* reaction Si3H8* → SiH3SiH2* + SiH3* on Co/Si-terminated CoSi(100) precovered with 3.2 Me-amd per nm², 1.56 nm² cell, Me-amd: N,N'-dimethylacetamidinate: harmonic transition-state theory on optB88-vdW//rev-vdW-DF2 (remark: the same calculation in rev-vdW-DF2 missed its lab check on clean surfaces' barriers; it may split as it lands; the layer has a lower arrangement that the search missed; the barrier may be far too high, as the path may not begin at the reactant's lowest pose; the barrier may be too low, as DFT didn't follow the whole path) log10(k<sub>1</sub>/s⁻¹), forward step, T = 200 °C -12.9, log10(k<sub>1</sub>/s⁻¹), forward step, T = 300 °C -8.8, log10(k<sub>1</sub>/s⁻¹), forward step, T = 400 °C -6.0
* Al(C<sub>2</sub>H<sub>5</sub>)<sub>2</sub>Br* → Al(C<sub>2</sub>H<sub>5</sub>)<sub>2</sub>* + Br* on the Al-terminated D0₂₃ ZrAl<sub>3</sub>(110) surface: harmonic transition-state theory on RPBE//rev-vdW-DF2 (remark: a reactant or product has no intact minimum) log10(k<sub>1</sub>/s⁻¹), forward step, T = 200 °C 11.8, log10(k<sub>1</sub>/s⁻¹), forward step, T = 300 °C 11.8, log10(k<sub>1</sub>/s⁻¹), forward step, T = 400 °C 11.9, log10 of the reactive uptake coefficient per gas-surface collision at T = 300 °C -1.7
* reaction Ir(EtCp)(chd)* → Ir(EtCp)* + chd* on Ir(111) precovered with 5.0 O per nm², 1.61 nm² cell, chd: 1,3-cyclohexadiene: harmonic transition-state theory on r2SCAN+rVV10//rev-vdW-DF2 (remark: the same calculation in rev-vdW-DF2 missed its lab check on clean surfaces' barriers; an adsorbed state may be short-lived; the path may rise further; only an estimate, as no saddle converged; may be too fast, as any rise to the separated fragments isn't counted) log10(k<sub>1</sub>/s⁻¹), forward step, T = 200 °C 12.3, log10(k<sub>1</sub>/s⁻¹), forward step, T = 300 °C 12.2, log10(k<sub>1</sub>/s⁻¹), forward step, T = 400 °C 12.1
* the reaction Ni(CH3CH(CH2)CH3)Cl* + H* → NiCl* + CH3CH(CH3)CH3* on Al-terminated Ni2Al3(10-11): harmonic transition-state theory on RPBE//rev-vdW-DF2 (remark: the path may rise further; only an estimate, as no saddle converged) log10 of the forward rate constant in s⁻¹ at 200 °C, per site at unit coverages 2.5, log10 of the forward rate constant in s⁻¹ at 300 °C, per site at unit coverages 4.3, log10 of the forward rate constant in s⁻¹ at 400 °C, per site at unit coverages 5.6, base-10 logarithm of the per-site reverse rate constant in s⁻¹ at 300 °C and unit coverages 2.6